We ran PBEsol+SOC on LaCr$_{2}$AlO$_{6}$ (R3, #146) (remark: not the ground state) and found that its net magnetization is 0.6 μ_B/atom. We ran hybrid DFT (HSE06) on scheelite-type SrMoO4 (I41/a) (at 8 GPa) and found that its computed energy gap is 5.4 eV. When GeV$_{2}$C$_{2}$Sn (I-4m2, #119) is calculated with hybrid DFT (HSE06), the computed energy gap is 0.0 eV. We ran DFT-PBEsol on FeCo (Pnma) and found that its computed energy gap is 0.0 eV. Experiment gives FeCo (phase not stated) a band gap of 0 eV (metallic, no gap). We ran rev-vdW-DF2 on GaAs$_{5}$Se$_{6}$Te$_{3}$ (P3m1, #156) ((0001)-plane biaxial strain: +1.5%) (remark: doubtful: the gap is so narrow that the bands may be crossed or inverted) and found that its computed direct band gap is 0.330 eV. We ran BEEF-vdW on NbRuSi (Pnma) and found that its density of electronic states g(E) within roughly 0.4 eV on either side of the Fermi level is 0.707 states/eV per atom. When PdB (I41/amd) (on the lattice of CoB) is calculated with r2SCAN-L, the density of electronic states g(E) within roughly 0.2 eV on either side of the Fermi level is 0.404 states/eV per atom. When HfMnIrSn (F-43m) is calculated with PBEsol+DMFT, the largest lasting magnetic moment of any d shell in the paramagnetic regime is 0.629 μB, the max. d-shell μ$_{inst}$ is 1.912 μB and the effective mass enhancement is 1.698. When NaCd$_{2}$InS$_{4}$ (I-42m, #121) (fixed AgCd$_{2}$InS$_{4}$ cell) is calculated with DFT-PBEsol, the c$_{33}$ is 69.97 GPa, the c$_{44}$ is 15.88 GPa, the VRH Poisson's ratio is 0.422, the longitudinal wave speed c$_{L}$ in a polycrystal is 4.221 km s⁻¹, the polycrystalline transverse sound velocity is 1.554 km s⁻¹ and the θ$_{D}$^el is 181.2 K. When C$_{8}$H$_{10}$P$_{2}$ (P2$_{1}$/c, #14) (external pressure of 1 GPa) is calculated with r2SCAN+D3(BJ) (remark: doubtful), the reciprocal of the direction-averaged inverse hole effective mass is 2.946 m₀. When Ac$_{2}$HfN$_{2}$O$_{2}$ (I4/mmm, #139) is calculated with SevenNet-0 (machine-learned potential), the formation enthalpy is -2.4 eV/atom. When NbMoCdC (P-3m1, #164) is calculated with hybrid DFT (HSE06), the density of electronic states g(E) within roughly 0.2 eV on either side of the Fermi level is 0.441 states/eV per atom. When WCoNi2Al4 (P4/mmm) is calculated with DFT-PBEsol, the formation enthalpy is -0.3 eV/atom. We ran MS0 on HfO$_{3}$ (Cmcm, #63) and found that its computed direct band gap is 4.301 eV. When HfTi3O8 (Cm) (-1% biaxial strain in the (001) plane) is calculated with DFT-PBEsol, the electron effective mass m* is 0.67 m₀. When Ta$_{4}$Sb$_{2}$AsP (P-3m1, #164) is calculated with r2SCAN+SOC, the density of electronic states g(E) within roughly 0.2 eV on either side of the Fermi level is 0.472 states/eV per atom.